Simulation summary

We ran DD-PBE0 on HSE06 geometries on Zn on Ga's site next to Zn on Ga's site in InGaZnO4 [P2/m] (Ga and Zn ordered in rows, charge -1, spin 1/2, about Cs symmetry, nucleus: O with 3 Zn at 2.00 to 2.04 Å, with the most spin) and found that its isotropic part of the ¹⁷O hyperfine tensor is -52.8 MHz, its anisotropic part b of the ¹⁷O hyperfine interaction (A∥ = a_iso + 2b) is -123 MHz, its ¹⁷O quadrupole coupling constant is -13.4 MHz and its local spin population from Voronoi analysis is 0.816 electrons.